DFT results

r²SCAN predicts that an N dangling bond (backed by two Si) with added H near the interface of SiO2 on Si3N4 (model 2) (1.6 Å into the amorphous Si3N4 from interface 2) (remark: one site in one model; shallow levels aren't counted; a lower structure may be missing) has a stable charge across the gap of amorphous Si3N4 of 0.00 e.